Crystal, Space group, Case, Method, Remark, Result
sapphire (alumina), -, "substitutional Se on the O site, relaxed off-site Se, interstitial–vacancy-like configuration, defect charge +4", PBEsol, -, minimum selenium–oxygen separation within the combined coordination environment of Se and its starting site 1.77 angstrom; radial force constant for the shortest Se–O contact (counting O atoms neighbouring Se or its unrelaxed site) 20.1 eV/Å²; distance r(Se–O) to the 2nd nearest of the O atoms adjacent to Se or to its site before relaxation 1.78 angstrom; Se–O stretching force constant for the 2nd nearest O atom among the neighbors of Se and of its initial site 18.8 eV/Å²; minimum selenium–aluminum separation within the combined coordination environment of Se and its starting site 2.47 angstrom; radial force constant for the shortest Se–Al contact (counting Al atoms neighbouring Se or its unrelaxed site) 5.5 eV/Å²
silicon, -, "S at a substitutional site next to Ge at a substitutional site, charge +1, spin 1/2, about C3v symmetry, nucleus: Si with 4 Si at 2.35 to 2.36 Å, 3.87 Å from the atom with the most spin, mean of 6 alike", PBEsol on HSE06 geometries, the isotropic part lacks core polarization, isotropic part of the ²⁹Si hyperfine tensor -4.43 MHz; anisotropic HF interaction constant b for ²⁹Si (defined by A∥ = a + 2b) -0.51 MHz
monoclinic hafnium oxide, P21/c, "substitutional Si on the Hf site next to substitutional La on the Hf site, charge 0, spin 1/2, about C1 symmetry, nucleus: O with 1 Si at 1.74 Å, 1 Hf at 2.26 Å and 1 La at 2.60 Å, 2.1 Å from the atom with the most spin", r2SCAN on HSE06 geometries, "a lower, rearranged state exists; in a test radical the isotropic part was over 25% off the all-electron value", isotropic hyperfine interaction with the oxygen-17 nucleus -92.6 MHz; A_dip(¹⁷O) (A∥ = A_iso + 2A_dip) -67.8 MHz
gaseous Ge(vinyl)2, -, name: divinylgermanium, G0W0@ωB97X-D3(BJ)//ωB97X-D3(BJ), not checked against measurements, "ionisation energy of occupied level 12, counted from the highest, degenerate levels grouped 24.2 eV"
α-cristobalite SiO2(101) with 4.9 single silanols per nm², -, "etch step (*O)3Si(CH3) + OH(g) → (*O)3Si(CH2•) + H2O(g) (OH• taking H), 1.63 nm² cell", r2SCAN+rVV10, -, highest occupied orbital energy of the initial slab on the absolute vacuum scale -7.98 eV; pre-reaction lowest unoccupied energy level of the slab with respect to vacuum -1.35 eV; difference in outward supercell dipole between the transition state and the starting surface (TS minus surface) -0.23 e Å
gallium nitride, -, "interstitial Ti atom, charge +4, atom: Ti with 6 N at 1.82 to 2.68 Å and 6 Ga at 2.52 to 2.72 Å, part of the defect", r2SCAN ΔSCF, "such values missed their lab check, which had only other elements", "Ti 2p BE shift due to initial-state effects, relative to the Ti-on-Ga defect at q = +1 1.78 eV"
bare GaAs(110) with an in-plane strain of −3.0%, -, "neutral Zn atom on Ga's site, 1.27 nm² simulation cell", rev-vdW-DF2//r2SCAN+rVV10, r2SCAN+rVV10 missed its lab check, "segregation energy from the 6th layer to the outermost layer, negative when segregation is favoured 0.02 eV; E_seg(6→2), negative = favourable -0.02 eV; segregation energy from the sixth atomic layer to the third atomic layer, negative if favourable 0.04 eV; segregation energy from layer 6 to layer 4, negative if favorable 0.00 eV"
4H-SiC, P63mc, "Al on Si's site next to vanadium (V, which isn't a vacancy) on Si's site, 4H polytype, charge 0, on the Si site with 4 C at 1.89 to 1.90 Å and the Si site with 4 C at 1.88 to 1.89 Å, atom: C with 1 V at 1.88 Å, 2 Si at 1.88 Å and 1 Al at 2.03 Å, 1.9 Å from the defect", HSE06 ΔSCF on r2SCAN geometries, such values missed their lab check, C 1s XPS chemical shift vs. the equivalent site in the defect-free crystal -0.28 eV; C 1s XPS chemical shift vs. the mean of all carbon sites in the defect-free crystal -0.26 eV
InGaZnO4, P2/m, "Ga on Zn's site next to Zn on Ga's site, with its cations ordered, net spin 1 μB at charge +1 and 0 μB at charge 0, in a metastable form at charge +1", HISS, "from an extrapolated curve; such barriers missed their lab check, and real ones can be far lower", "activation barrier for capture of an electron at charge +1, Marcus model 0.94 eV; height of the crossing point above the initial-state minimum in the configuration coordinate diagram, hole capture at q = 0 0.05 eV; ΔEb for h⁺ capture (Marcus), initial charge state 0 0.07 eV"
monolayer HfSe2 on a polar monolayer of α-In2Se3-type In2Te3, -, "2×2 on √3×√3 cells, rotated by 30°, the polar layer strained to fit, as the polar layer's dipole switches from away from HfSe2 to toward it", HSE06 on r2SCAN+rVV10 geometries, not checked against measurements, change in valence band alignment (VBM of HfSe2 referenced to the polar layer's VBM) -1.015 eV; shift of the HfSe2 conduction band minimum relative to that of the polar layer -0.954 eV; Δ[⟨φ⟩(HfSe2 atoms) − ⟨φ⟩(polar-layer atoms)] 0.998 V
carbon, Fd-3m, "substitutional S on the C site at the 30° Shockley partial dislocation, Burgers vector 1/6⟨112⟩, line along ⟨110⟩, glide plane (111), core structure: glide set, with its core atoms paired along the line, one defect per 10.1 Å of line", r2SCAN, -, "S nearest-neighbour distance at the dislocation core (q = 0) 1.74 angstrom; q_Löwdin(S) at the dislocation core, defect charge q = 0 0.99 e; distance r from the core center, most stable site, charge state 0 1.0 angstrom; excess Voronoi volume, in the undecorated dislocation core, of the lowest-energy site for defect charge 0 9.2 %"
β-Si3N4(0001) with 6.0 F and 6.0 NH per nm², -, "band of the N-H stretch of weakly hydrogen-bonded NH bonded to two Si (9 modes per cell), slab model with a cell area of 1.5 nm²", PBEsol, such values missed their lab check in r2SCAN+rVV10, intensity-weighted ⟨ν̃_harm⟩ 3450 1/cm
"N2H4(ads) → NH2NH(ads) + H(ads) on Ru(0001) with 1.3 nm⁻² of preadsorbed 2,4-dimethylpentadienyl", -, "1.59 nm² cell, dmpd: 2,4-dimethylpentadienyl", r2SCAN+rVV10//rev-vdW-DF2, the same calculation in rev-vdW-DF2 missed its lab check on clean surfaces' barriers, "activation energy (Ea) relative to the adsorbed reactant state 0.86 eV; reverse barrier height, Eb,rev, from products at infinite separation on the surface 1.66 eV"
a shorted capacitor of wurtzite Al0.75Y0.25N (0001) between Co(0001) electrodes, -, "8 cation planes thick, ordered alloy with zigzag chains of the rarer cation, hcp Co strained to fit the film, abrupt single-domain model", r2SCAN+rVV10, not checked against measurements, minimum principal strain of the electrode matched to the film (tensile positive) -1.4 %; maximum principal strain of the electrode matched to the film (tensile positive) 2.5 %
Al on the Si site at the (114)[1-10] symmetric tilt grain boundary in C11b MoSi2, -, Γ = 1/0.81 atoms/nm², r2SCAN, not checked against measurements, energy of the solute at its most stable segregation site minus that on a substitutional site in bulk MoSi2 -0.03 eV
Nb4N3, I4/mmm, Pt migration by the interstitial mechanism, optB86b-vdW on r2SCAN geometries, not checked against measurements, "migration barrier within the (001) plane 3.43 eV; upper limit on the migration energy for diffusion in all three dimensions 4.05 eV; transition-state solution energy of Pt, highest saddle, vs. elemental bulk Pt 7.20 eV"
alpha-quartz germanium dioxide, -, "vacant O site next to substitutional Al on the Ge site, charge +1, atom: Al with 4 O at 1.70 to 1.97 Å, part of the defect", r2SCAN, -, ground-state q_Bader(Al) 2.50 e
HZO, Cmmm, substitutional Na on the Hf site, r2SCAN, this charge state isn't settled, Bader charge of the Na atom in charge state +1 0.87 e
the gas-phase ion-pair formation e⁻ + SeMePh → SeMe⁻ + Ph⁺ + e⁻, -, -, ωB97M-V//ωB97X-D3(BJ), not checked against measurements, thermodynamic threshold energy at 0 K 9.53 eV
gas-phase dissociative electron attachment e⁻ + SiMe2(OEt)2 → SiMe2(OEt)⁻ + OEt, -, -, CCSD(T)//ωB97X-D3(BJ), not checked against measurements; a structure keeps a stray imaginary mode, thermodynamic threshold energy at 0 K 4.25 eV
Cl-substituted monolayer MoS2 (8.6 Cl per nm² on S sites), -, "recoil ejection of MoCl from the surface, E_kick = 12.84 eV away from the surface along its normal, on MoCl as a whole incl. bridging ligands, single run, 3 Mo-S, 2 Mo-Cl and 2 Cl-Mo anchoring bonds, Mo 1.97 Å below the topmost atom, 1.40 nm² cell, 0 K, fragment tracked as kicked atoms with attached ligands, dissociated ones removed", r2SCAN molecular dynamics, -, Δz(t = 13.7 fs) of the outgoing fragment 0.56 angstrom; Δz(t = 27.91 fs) of the outgoing fragment 1.03 angstrom; Δz(t = 47.71 fs) of the outgoing fragment 1.53 angstrom; Δz(t = 68.32 fs) of the outgoing fragment 2.02 angstrom; Δz(t = 92.84 fs) of the outgoing fragment 2.56 angstrom; Δz(t = 117.77 fs) of the outgoing fragment 3.04 angstrom
RhCl* dissociation to Rh* and Cl* on the Rh(100) surface, -, -, r2SCAN+rVV10//rev-vdW-DF2, the same calculation in rev-vdW-DF2 missed its lab check, activation energy (Ea) relative to the adsorbed reactant state 0.08 eV
amorphous In-Ga oxide (In:Ga = 1:5), -, "O atom (of a hydroxyl; neighbours Ga at 1.93 Å (which has 4 O), Ga at 2.03 Å (5 O), In at 2.46 Å (6 O); H at 0.997 Å; 1.0 Å from the defect) at interstitial H (charge +1; as a hydroxyl; nearest metals Ga at 2.5 Å, In at 2.6 Å, Ga at 2.6 Å, Ga at 2.7 Å and In at 2.8 Å), 1 eV broadening, energy scale calibrated to ZnO's measured peak", r2SCAN with half a core hole, such values missed their lab check; a learned potential made the glass, "oxygen K-edge XAS onset (0.25 Mb cross-section threshold) 534.33 eV; spectral centroid Ec of the oxygen K-edge absorption in the range 528 to 548 eV 540.44 eV; energy of the 1st of 2 peaks in the oxygen K-edge X-ray absorption spectrum 536.0 eV; E_peak (O K-edge XAS, 2nd of 2 peaks) 540.4 eV"
single adsorbed nickel atom on (110)-oriented molybdenum strained 3% in biaxial tension, -, -, PBEsol, not checked against measurements, adatom migration barrier for hopping in the most favorable direction 0.438 eV